Computed values

When a niobium-on-copper substitution in Cu$_{2}$CdGeTe$_{3}$Se [Cm, monoclinic] is calculated with the study of a defect (r²SCAN+rVV10, along one configuration coordinate), the width of the defect's emission band at half its height, at 300 K is 0.16 eV. We ran r2SCAN meta-GGA on CsNdZnSe$_{3}$ [Cmcm, orthorhombic] and found that its formation energy is -1.65 eV per atom. When C40 tantalum digermanide is calculated with DFT (PBEsol), the shear modulus is 116 GPa and the Young's modulus is 283 GPa. When Sr2Pb(AsO4)2 [R-3m] is calculated with r2SCAN meta-GGA, the magnetic moment is 0.00 μB per atom.